First-principles data

Crystal & Case & Theory & Remark & Result \\
\hline
loss of SiI₃ from adsorbed cyclo[CH(SiI₃)CHCHCHCH] to give Cp(ads) and SiI₃(ads) on C49-TiSi₂(021) terminated by silicon (cell setting a < c < b) & - & rev-vdW-DF2 & - & stretched Si-C bond length in the TS geometry (bond breaking) 2.38 angstrom; magnitude of the TS imaginary frequency with the slab atoms held fixed 61 1/cm; net atomic Bader charges summed over the adsorbate in the transition state -0.91 e; ΔE_ZPE‡ for the forward reaction -0.06 eV \\
(101)-oriented α-cristobalite SiO₂ capped with 4.9 OCH₃ per nm² of surface & reaction SiMe3(NMe2) → SiMe3* + NMe2* (opening one of the surface's Si-O bonds; SiMe3(NMe2) = (dimethylamino)trimethylsilane), 1.63 nm² periodic slab model & HSE06-D3(BJ)//r2SCAN+rVV10 & r2SCAN+rVV10 missed its lab check on barriers; a lower path may exist & ETS relative to the separated reactants 2.80 eV \\